Calculated properties

Crystal & System & Theory & Zero-point energy term ΔZPE in the reaction barrier from the adsorbed state [eV] & Transition-state ZPVE relative to that of the separated reactants [eV] & ΔZPE for reactant adsorption [eV] & Zero-point energy correction to the reaction energy relative to the separated reactants [eV] \\
\hline
hydroxylated α-cristobalite SiO2(101) (4.9 OH/nm², single silanols) & etch step (*O)3SiF + H2O(g) → (*O)2SiF(OH) + *OH (H2O breaking the Si-O back bond; biaxially strained by -4%), 1.50 nm² cell & r2SCAN+rVV10 & -0.09 & 0.00 & 0.1 & 0.08 \\